formula, space group, method, formation energy per atom [eV atom⁻¹], observed
ZrI3, P-62m, HSE06, -1.1, ZrI3 (phase not stated): formation enthalpy -397.48 kJ/mol (298 K)
Cs3YF6, Fm-3m, r2SCAN, -3.5, -
ZnS₂O₇, #1, HSE06, -1.4, -
Cr₂MgLi₄H₁₂, #12, r2SCAN, -0.2, -
MnLiSiO₄, #63, r²SCAN+U, -2.6, -
FeMn₃N, #123, r2SCAN, -0.2, -
monoclinic TaBiBa₂O₆, -, HSE06, -2.6, -
SnThOS₂, #129, r²SCAN+rVV10, -2.2, -